Simulation summary

At the RPBE on r2SCAN geometries level, one impact of a neutral 50 eV Ar atom on adsorbate-free W(110) (incident along the normal, on a line that passes 0.87 Å from W at the top and 0.84 Å from W 2.1 Å below the top, slab at 0 K, at the moment of the greatest force on the projectile) (remark: not checked against measurements; one trajectory, not a mean) shows a potential energy (relative to the slab at rest and the projectile far away) of 30.17 eV. According to DFT-r2SCAN, Ga-doped wurtzite Al0.67Sc0.33N with Ga on 8.33% of cation sites ((0001) layer biaxially strained by -3%, one Al28Sc16Ga4N48 quasirandom cell, no configurational averaging) (remark: the same calculation in r2SCAN+rVV10 missed its lab check) has an optical permittivity perpendicular to c of 5.02 and an optical permittivity along c of 5.22. According to r2SCAN on PBEsol geometries, randomly distributed substitutional Mo on Si sites in Mo3Si (space group No. 223) (c = 6.2/100 per lattice site, or 25% relative to Si sites only) has a rough share of the projected density of states at the Fermi level (on Si) of 1 % and a rough share of the projected density of states at the Fermi level (on Mo) of 99 %. At the CCSD(T)//ωB97X-D3(BJ) level, the gas-phase dissociative electron attachment e⁻ + SiH2Et2 → SiHEt2 + H⁻ (remark: not checked against measurements) shows a thermochemical threshold energy at 0 K of 3.25 eV. According to RPBE ΔSCF on r2SCAN+rVV10 geometries, a C atom (bonded to 2 H, C and Ru) of intact adsorbed RuCpEt(CO)2 on Mo(110)-(2×1) with 0.5 ML of O in threefold hollow sites (adsorbate coverage of 0.89 per nm²) (remark: its lab check passed, but had no case like this) has a core-level C 1s binding energy (from the Fermi level, calibrated to one measured line) of 283.38 eV. According to PBEsol ΔSCF on r2SCAN+rVV10 geometries, a C atom (bonded to 3 H and Al; C-Al 1.96 Å) of intact adsorbed AlMe3 on α-cristobalite SiO2(101) slab with single (Q3) silanols at a coverage of 4.9 nm⁻² (adsorbate coverage of 0.61 per nm²) (remark: its lab check passed, but had no case like this) has a core-level C 1s binding energy (from the vacuum level of the adsorbate-free surface, calibrated to one measured line) of 288.49 eV. According to transition-state theory on optB88-vdW//r2SCAN+rVV10, the reaction [C2H5S]* + HfCl4 → Cl* + [C2H5S]HfCl3 at a full inhibitor layer of ethanethiol (bound by EtSH → C2H5S* + ½ H2; 6.3 per nm²) on Ru(0001) (clean surface) (A = 1.57 nm², P = 10 Pa) (remark: not checked against measurements; from a constrained structure, not a true saddle; with estimated vibrations) has a log10 of the net rate per site in s⁻¹, ignoring competing reactions (150 °C) of -16.6, a log10 of the net rate per site in s⁻¹, ignoring competing reactions (250 °C) of -13.6 and a log10 of the net rate per site in s⁻¹, ignoring competing reactions (350 °C) of -11.5. At the RPBE level, interstitial H diffusion in Ag (path: the lowest for long-range travel) shows a migration barrier of 0.13 eV.